Simulation summary

NbW4Si10 (space group I4/mmm) by r2SCAN meta-GGA -> average Nb Bader charge 0.85 e, average W Bader charge 0.12 e, average Si Bader charge -0.13 e
MnTiS4 (space group C2/m) by r²SCAN+rVV10 shifted to the HSE06 gap -> refractive index at 589 nm for light polarized along b 3.69, 589 nm refractive index for polarization 31° off the c-axis 3.57, refractive index at 589 nm in a direction 57° from the a axis 3.95